At the r2SCAN level, WPd2Au [R-3m] shows a formation energy of 0.0 eV atom⁻¹. At the LDA level, AgTi [Pmma, No. 51] shows an electronic density of states near the Fermi level (within about 0.4 eV) of 1.303 states/eV per atom and a degree of spin polarisation around E_F of -0.53 %. According to BEEF-vdW, Al2ZnCoSc4 [R-3m, No. 166] (remark: doubtful: it includes the strain energy of another functional's geometry) has a formation energy of -0.4 eV atom⁻¹. According to PBEsol, Ga2Ni2IrRuLi2 [P-4m2, No. 115] (2/2 superlattice) has an electronic density of states near the Fermi level (within about 0.4 eV) of 0.632 states/eV per atom. Measurements on AlN (P63mc) find a C33 of 395 GPa (hexagonal, single crystal, 298 K), a C44 of 118 GPa, a Poisson's ratio of 0.238 (ceramic, hot pressed, 2 um grains, 1% voids), a Knoop hardness of 1200 kgf/mm² (wurtzite, 300 K), a longitudinal speed of sound of 10.72 km/s (typical polycrystalline ceramic, density 3.23 g/cm3) and a transverse speed of sound of 6333 m/s (wurtzite). At the vdW-DF-cx level, wurtzite AlN [P63mc] shows an elastic stiffness constant C33 of 359.4 GPa, an elastic stiffness constant C44 of 111.6 GPa, a Poisson's ratio (Hill) of 0.248, an empirical Vickers hardness estimate of 18.10 GPa, a polycrystalline longitudinal sound velocity of 10.56 km s⁻¹ and a transverse acoustic velocity v_T in polycrystalline form of 6.113 km s⁻¹. At the PBEsol+DMFT level, PbCo3Ca2 [R-3m, No. 166] shows a long-time d-shell moment in the paramagnet (maximum over sites) of 0.704 μB, a largest instantaneous d-electron local moment of 1.509 μB and a QP mass enhancement of 2.332. At the r2SCAN level, Ti2Mn [I4/mmm] shows a volume per atom of 15 Å^3/atom. According to PBEsol, Al3Ni2CoPt2 [R3m, No. 160] has a magnetic moment of 0.2 μB per atom.